crystal, system, theory, remark, peak retarding force on the recoiling fluorine atom [eV/Å], vertical rise Δz of F at maximum force [Å], angle between the flight direction and the surface normal as the F comes clear [degrees], surface-parallel component of the F kinetic energy at escape [eV], slab kinetic energy as the F atom clears the surface [eV], maximum substrate atom displacement at the moment of F escape [Å]
"non-crystalline InGaZnO₄ with OH, rearranged, then with added HF at an areal density of 5.2 nm⁻²", "recoil ejection of F from the surface, kick along the outward normal to the F atom, which has 1 F-Zn bond to the surface and lies 0.69 Å below the highest atom, 1.16 nm² cell at 0 K, one trajectory after a recoil of 6.383 eV", r2SCAN molecular dynamics, the fragment may still share charge with the slab where its flight was stopped; a learned potential made the glass, 1.49, 2.41, 22, 0.25, 0.54, 1.57